When tetragonal silver indium telluride (AgInTe2) [I-42d] is calculated with HSE06 with spin-orbit coupling, the HSE06 spin splitting at the conduction band minimum is 0.000 meV, the Rashba parameter at the conduction band minimum (HSE06) is 0.02 eV Å, the ΔE_valley (VBM, HSE06) is 0.000 meV and the HSE06+SOC band gap indirectness (E_dir − Eg) is 0.00 eV.